Task: estimate the r²SCAN result for L12 Mg3In [Pm-3m].
Answer: lowest principal value of ρe-ph at 300 K from the r2SCAN functional 6.16 micro-ohm cm

Task: estimate the r²SCAN result for tetragonal ThIrC [P4_2/mmc].
Answer: lowest principal value of ρe-ph at 300 K from the r2SCAN functional 14.43 micro-ohm cm, ρ_max/ρ_min over crystal directions in r2SCAN 5.68, phonon-limited resistivity at 77 K from the Ziman formula (r2SCAN) 3.53 micro-ohm cm, temperature coefficient of the phonon-limited resistivity at 300 K in r2SCAN 0.38 % per K, electron transport lifetime τtr at 300 K (Drude model, r2SCAN) 13.3 fs and r2SCAN plasma frequency 4.29 eV